Si0.5Ge0.5(100)-(2×1) with one H on each dimer atom, then O added at 0.8 per nm², recoil ejection of SiO from the surface, 10.31 eV outward normal kick, whole SiO moiety with shared ligands, anchored by 3 Si-Ge and 1 O-Si bonds, Si 2.83 Å below the highest atom, 1.22 nm² cell, 0 K, 1 trajectory by r2SCAN molecular dynamics → F_restoring on SiO at t = 8.09 fs 4.76 eV/Å, F_restoring on SiO at t = 16.82 fs 5.27 eV/Å, F_restoring on SiO at t = 27.3 fs 3.04 eV/Å, F_restoring on SiO at t = 40.8 fs 1.44 eV/Å, F_restoring on SiO at t = 54.3 fs 0.72 eV/Å, F_restoring on SiO at t = 70.8 fs 0.76 eV/Å